DFT results

Formula	Symmetry	Case	Method	Remark	E_f [eV]
Hf₄S₅Te₃	Pm	neutral vacant hafnium site (site 4 of 4), 24 atoms per supercell, pure elements as reference	rVV10	-	4.48
intermetallic Hf₄FePt	P4/mcc	neutral vacant platinum site, 24 atoms per supercell, pure elements as reference	r2SCAN+rVV10	-	3.67
Sc3Cu2Ga9	Immm	neutral Cu interstitial, 42-atom cell, from the pure elements	r2SCAN+rVV10	doubtful: it includes the strain energy of another functional's geometry	1.18
Ga₃B₅N₄As₄	Cm	neutral arsenic-on-boron antisite defect (site 1 of 5), 32 atoms per supercell, pure elements as reference	PET-OMat-S (machine-learned potential)	-	3.19
Nb₄AlGeC₂	P6̄m2	neutral argon in an interstitial position, 32 atoms per supercell, pure elements as reference	r2SCAN	-	7.61
intermetallic Ti₂Al	P6̄2m	neutral vacant aluminum site, Al-rich limit, 36-atom supercell	PBEsol	-	3.38
intermetallic Nb₃Mn₈Ir	P3m1	neutral niobium-on-manganese antisite defect (site 1 of 4), 36 atoms per supercell, pure elements as reference	MACE-MPA-0 (machine-learned potential)	-	0.92
hafnium zirconium antimonide Hf₂Zr₃Sb₃	P6₃/mcm	neutral vacant zirconium site, 32 atoms per supercell, pure elements as reference	r2SCAN	-	1.01
Sc3RhAu2	P4/mmm	neutral Sc vacancy (next to 4 Au, 4 Rh and 6 Sc), 24-atom cell, from the pure elements	r2SCAN	-	2.88
intermetallic Ni₂CuAl₂	R3m	neutral vacant copper site, 35 atoms per supercell, pure elements as reference	HSE06	doubtful: it includes the strain energy of another functional's geometry	1.28
MnNi2Al4	R-3m	neutral Mn vacancy, 28-atom cell, from the pure elements	r2SCAN+rVV10	-	0.52
yttrium rhodium tin silicide Y₃Rh₉Sn₃Si₂	P6̄2m	neutral tin-on-silicon antisite defect, 34 atoms per supercell, pure elements as reference	MACE-MPA-0 (machine-learned potential)	-	1.64
InGa2P3	C2	neutral Ga vacancy (site 1 of 2), 36-atom cell, from the pure elements	r2SCAN	-	4.90
intermetallic MgLaCuZn	F4̄3m	neutral copper-on-magnesium antisite defect, 32 atoms per supercell, pure elements as reference	PET-MAD-S 1.6 (machine-learned potential)	-	1.00
SnBiSe	P3m1	neutral Bi vacancy (next to 3 Bi and 3 Se), 24-atom cell, from the pure elements	r2SCAN+rVV10	-	1.32
intermetallic CaLa₃In₁₂	P4/mmm	neutral indium-on-lanthanum antisite defect (site 2 of 2), 32 atoms per supercell, pure elements as reference	PBEsol	-	2.43
vanadium cobalt antimonide V₄Co₅Sb₅	I4̄	neutral vacant cobalt site (7-fold site), 28 atoms per supercell, pure elements as reference	SOGGA11	doubtful: it includes the strain energy of another functional's geometry	1.69
InAl3As3Sb	P3m1	neutral As-on-In antisite, 32-atom cell, from the pure elements	HSE06	-	1.91
intermetallic SrCo₂Ga₂	I4/mmm	neutral cobalt-on-gallium antisite defect, 25 atoms per supercell, pure elements as reference	PBEsol	-	1.70
intermetallic Zr₃Mn₂Au	P4/mmm	neutral manganese-on-zirconium antisite defect (13-fold site), 24 atoms per supercell, pure elements as reference	HSE06	doubtful: it includes the strain energy of another functional's geometry	-5.43
niobium titanium oxide NbTi₃O₈	Pmm2	neutral niobium-on-titanium antisite defect (site 1 of 3), 24 atoms per supercell, pure elements as reference	vdW-DF3-opt2	doubtful: it includes the strain energy of another functional's geometry	2.28
magnesium lead tin selenide Mg₂PbSnSe₄	Pmm2	neutral tin-on-magnesium antisite defect (site 1 of 2), 32 atoms per supercell, pure elements as reference	PBEsol	-	1.61
Ti₅Pt₅Ge₂Si₃	Imm2	neutral germanium-on-silicon antisite defect (site 2 of 2), 30 atoms per supercell, pure elements as reference	r2SCAN+rVV10+SOC	doubtful: it includes the strain energy of another functional's geometry	0.22
Y₂CoNiB₂N₂	P4̄m2	neutral vacant yttrium site, 32 atoms per supercell, pure elements as reference	HSE06	doubtful: it includes the strain energy of another functional's geometry	4.49